Simulation summary

crystal, method, remark, "energy change for attachment to the step from the lower terrace, relative to the terrace site [eV]"
one adsorbed aluminum atom at a step with a triangular microfacet (B type) on the (111) surface of copper, PBEsol, "the adatom is metastable, as it's lower once it enters or rearranges the surface", -0.876